Simulation summary

crystal & theory & remark & energy of formation (E$_{form}$) [eV per atom] \\
\hline
glassy Si-Sr-O (cation ratio Si:Sr = 95:5) & DFT (r2SCAN) & a learned potential made the glass & -2.928 \\
glassy Al-Si-Ta-O (cation ratio Al:Si:Ta = 43:29:28) & DFT (r2SCAN) & a learned potential made the glass & -2.993 \\
glassy Se-Ge-Si (19 at.% Ge and 15 at.% Si, balance Se) & r²SCAN+D3 & a learned potential made the glass & -0.277 \\
glassy Si-Y-Ta-O (cation ratio Si:Y:Ta = 70:24:6) & DFT (r2SCAN) & a learned potential made the glass & -3.101 \\